W4CoNiB4 (Pmmm) by r2SCAN meta-GGA -> net magnetic moment 0.00 μB/atom
TlAgSe (P4/nmm) by r2SCAN+rVV10 -> net magnetic moment 0.00 μB/atom
Gd2AsF3 (P-3m1) by r2SCAN meta-GGA -> net magnetic moment 0.00 μB/atom
V2O3(OH) (Pmc21) by r2SCAN+U -> net magnetic moment 0.43 μB/atom
AgCuHgCl4 (I-4) by HSE06 hybrid DFT -> net magnetic moment 0.00 μB/atom
samarium orthoantimonate (SmSbO4) (P2/c) by r2SCAN meta-GGA (remark: 4f moments left out) -> net magnetic moment 0.00 μB/atom
KOs(PO4)2 (C2/m) by HSE06 hybrid DFT -> net magnetic moment 0.00 μB/atom
Rb2LiAs7 (R3) by HSEsol -> net magnetic moment 0.00 μB/atom
TlAgV2O6 (C2/c) by DFT (PBE) -> net magnetic moment 0.00 μB/atom
Ti2GaN (P63/mmc) by r2SCAN meta-GGA -> net magnetic moment 0.00 μB/atom
CaPt5Sn (R-3m) by r2SCAN meta-GGA -> net magnetic moment 0.00 μB/atom
Yb2FeAl3 (R-3m) by r2SCAN meta-GGA -> net magnetic moment 0.41 μB/atom